DFT results

WC run on AgTi₅ (space group P6̄m2) finished: formation energy = 0.03 eV atom⁻¹
r2SCAN meta-GGA run on SrAgO2 (space group P4/mmm) finished: formation energy = -1.67 eV atom⁻¹
SevenNet-0 (machine-learned potential) run on YSbO2F2 (space group P-4m2) finished: formation energy = -2.67 eV atom⁻¹
r²SCAN+D3(BJ)-ATM run on FrTl₂NbS₄ (space group I4̄2m) finished: formation energy = -1.04 eV atom⁻¹